First-principles data

We ran DD-PBE0 on HSE06 geometries on Nb(Zr) in m-ZrO2 (charge -1, spin 1, about C1 symmetry, nucleus: Nb with 7 O at 2.11 to 2.28 Å, part of the defect and with the most spin) (remark: transition-metal guests' couplings missed their lab check; the orbital term is left out, and may be large) and found that its axial ⁹³Nb hyperfine coupling b (A∥ = a + 2b) is 25.1 MHz.